Simulation summary

Within rev-vdW-DF2, Co(EtCp)2 adsorbed on Si-terminated CoSi2(111) precovered with 4.0 CH3 per nm² (lateral cell area: 1.49 nm²) (remark: includes a transfer of charge that depends on the cell, and is probably overstated) is found to have a longest C-C bond length within the adsorbate of 1.53 Å and a longest Co-C bond length within the adsorbate of 2.07 Å.
A substitutional Y impurity at the Al site adjacent to a substitutional Cl impurity at the O site in α-aluminium oxide (R-3c) (charge +2, spin 1/2, about C1 symmetry, nucleus: Al with 6 O at 1.84 to 1.96 Å, 1.93 Å from the atom with the most spin) was studied in PBEsol on HSE06 geometries, where its quadrupole coupling eQVzz/h of ²⁷Al equals 2.54 MHz and its net spin on the atom (in its Voronoi cell) equals -0.001 electrons.
Within G0W0@ωB97X-D3(BJ)//ωB97X-D3(BJ), gaseous SiEt(OMe) (name: ethyl(methoxo)silicon) is found to have a binding energy of occupied level 7 (counted from the highest, with levels of like energy grouped) of 14.3 eV, a binding energy of occupied level 8 (counted from the highest, with levels of like energy grouped) of 15.1 eV, a binding energy of occupied level 9 (counted from the highest, with levels of like energy grouped) of 15.8 eV and a binding energy of occupied level 10 (counted from the highest, with levels of like energy grouped) of 17.3 eV.
Within G0W0@ωB97X-D3(BJ)//ωB97X-D3(BJ), gaseous TiCl(OMe) (name: chloro(methoxo)titanium) (remark: not checked against measurements) is found to have a binding energy of occupied level 1 (counted from the highest, with levels of like energy grouped) of 7.4 eV, a binding energy of occupied level 2 (counted from the highest, with levels of like energy grouped) of 8.8 eV, a binding energy of occupied level 3 (counted from the highest, with levels of like energy grouped) of 11.1 eV, a binding energy of occupied level 4 (counted from the highest, with levels of like energy grouped) of 11.4 eV, a binding energy of occupied level 5 (counted from the highest, with levels of like energy grouped) of 12.0 eV and a binding energy of occupied level 6 (counted from the highest, with levels of like energy grouped) of 15.7 eV.
La-doped tetragonal (P42/nmc) HfO₂ with La on 6.25% of cation sites and compensating vacancies on 1.56% of O sites (coherent with the (001) plane of the polar phase at 0% biaxial strain, in its own most stable orientation, one SQS supercell (Hf₃₀La₂O₆₃)) was studied in DFT (LDA) (remark: not checked against measurements; the tetragonal cell is distorted, and is tetragonal only on average), where its mean optical permittivity equals 5.13.
single Ir atom on free-standing monolayer 1H-WS₂ with a single W vacancy (at the saddle point for penetration through the sheet) was studied in r2SCAN+rVV10, where its deformation energy of the sheet equals 0.56 eV.
An O atom (bonded to 1 Ga and 2 Zn at 1.82 to 2.00 Å) in amorphous In-Ga-Zn oxide (In:Ga:Zn = 2:1:2) (defect-free, quenched sample 5) was studied in DFT-r2SCAN (remark: such values missed their lab check; a learned potential made the glass), where its quadrupole coupling C_Q of ¹⁷O equals -2.14 MHz and its field-gradient asymmetry η equals 0.81.
Within rev-vdW-DF2, the reaction HI* + O* → OH* + I* on Sc/Si-terminated ScSi(010) (axes c < a < b) (remark: this method missed its lab check; the top lies below the separated reactants or products) is found to have an activation barrier from the separately adsorbed reactants of -0.02 eV.
Within harmonic transition-state theory on optB88-vdW//rev-vdW-DF2, the reaction N2H4* → NH2NH* + H* on Ru(0001) precovered with 1.3 chd per nm² (1.59 nm² cell, chd: 1,3-cyclohexadiene) (remark: the same calculation in rev-vdW-DF2 missed its lab check on clean surfaces' barriers; the search may have missed a lower arrangement of the layer) is found to have a log10 of the forward rate constant in s⁻¹ (200 °C) of 7.2, a log10 of the forward rate constant in s⁻¹ (300 °C) of 8.3, a log10 of the forward rate constant in s⁻¹ (400 °C) of 9.1 and a log10 of the backward rate constant in s⁻¹ (300 °C, per site at unit coverages) of 1.0.
Within HSE06 ΔSCF, a Zr atom (bonded to 7 O at 1.99 to 2.62 Å; 3.3 Å from the defect's centre; 1.5 Å into the orthorhombic Hf0.5Zr0.5O2 from the interface) at an O vacancy with added N (charge +5; 1.0 Å into the amorphous SiO2 from the interface) in a stack of orthorhombic Hf₀.₅Zr₀.₅O₂(100) film on an amorphous SiO₂ substrate (remark: atoms' shifts narrowly missed their lab check; one small model of the interface; the alloy is an ordered stand-in; includes a wider rearrangement of the stack; atoms move off their sites; the passivant doesn't stay bonded at the defect) is found to have a core-level Zr 3d binding-energy shift (relative to the mean line inside the orthorhombic Hf0.5Zr0.5O2 without the defect) of 1.52 eV.
C in fcc Rh: grain-boundary diffusion, Σ9 (114)[1-10] symmetric tilt was studied in DFT-PBEsol (remark: the same calculation in r2SCAN missed its lab check), where its activation energy including any defect formation (along [1-10]) equals 0.91 eV, its activation energy including any defect formation (along [22-1]) equals 2.20 eV, its activation energy in the easiest direction minus the bulk's equals -0.90 eV and its activation energy in the easiest direction minus the bulk's, plus the segregation energy equals -1.46 eV.
The etch step H2O2(g) → H2O (near the surface, with no covalent bond to it) + O (on the site's neighbour Si and a further Si), with the surface's Si-Si and As-Si parted (the first reaction of H2O2 near the Si-Si back bond of (*Si)2(*SiH)SiH; doped with As; As in place of a subsurface Si, two bonds from the site) on (2×1)-reconstructed Si(100) surface with each dimer atom capped by a single H (1.18 nm² slab model) was studied in r2SCAN+rVV10 (remark: a state is metallic, and so sensitive to the k-mesh; for very heavy doping, and the dopant's effect is uncertain by about 0.1 eV), where its zero-point correction to the reaction energy (from the separated reactants to the product) equals 0.01 eV.